RbGd2F7 (rubidium gadolinium fluoride) [Cmmm, no. 65]
functional: DFT-HSE06
calculated bandgap: 8.48 eV

K2AgCaBr5 (potassium silver calcium bromide) [Cmc21, no. 36]
functional: r2SCAN+rVV10
m_h* along a: 1.4 m0
c-axis hole mass m_h,c: 1.5 m0

IrPd2Zn4 [I4/mmm]
functional: DFT-r2SCAN
calculated band gap with SOC: 0.00 eV

vanadium pentachloride [P-1, no. 2]
functional: r2SCAN+rVV10
Pugh's ratio B/G: 1.85
longitudinal wave velocity: 3.10 km/s
transverse elastic wave velocity v_t: 1.74 km/s
v_m: 1.93 km/s
Debye temperature θ_D: 201 K
minimum lattice thermal conductivity: 0.45 W m⁻¹ K⁻¹